First-principles data

[HSE06 on r²SCAN geometries] germanium (Fd3̄m), in shear on (110) along [1-10], other stresses relaxed (remark: the same calculation in r2SCAN missed its lab check): ideal shear strength (estimated at the r2SCAN peak strain) = 7.19 GPa
[ωB97M-V//PBE0-D3(BJ) in PySCF] the gas-phase reaction SiMe2(OMe)2 + H2O → SiMe(OH)(OMe)2 + CH4: reaction enthalpy at 298 K = -112.2 kJ/mol